DFT results

- GdCuO2 (P63/mmc): GGA-PBEsol net spin moment 1.8 μ_B/atom
- ZnInPO (Pmc21), uniaxially strained by -1.5% along [100]: GGA-PBEsol N(E) within ~0.2 eV of E_F 0.091 states/eV per atom, total energy per atom referenced to zero strain 1.175 meV atom⁻¹, stress along the uniaxial loading direction (positive for tension) -1.374 GPa
- SnSbSe2 (P21/m), -0.5% biaxial strain in the (001) plane: GGA-PBEsol average volume per atom 26 Å³ per atom
- Ir3PtCu2 (P4mm): SevenNet-l3i5 (machine-learned potential) G_Hill 59.61 GPa, Hill-averaged Young's modulus 160.7 GPa, C11 303.8 GPa, C12 122.4 GPa, C13 158.2 GPa, C33 170.7 GPa
- Mn2CoIn (F-43m), +1.2% equibiaxial strain in (001): SOGGA (remark: doubtful) N(E) within ~0.2 eV of E_F 0.620 states/eV per atom, average Fermi velocity 1.766 10⁵ m/s, spin polarisation of the electronic states near the Fermi level 5.04 %, largest on-site spin moment 3.134 Bohr magnetons
- Pt2NiZn (I4/mmm), antiferromagnetic order between adjacent (110) planes: OFR2 net spin moment 0.0 μ_B/atom
- NiAuSn6 (R-3): GGA-PBEsol compression modulus 71 GPa
- ErRu2GeC (Cmcm): GGA-PBEsol net spin moment 0.5 μ_B/atom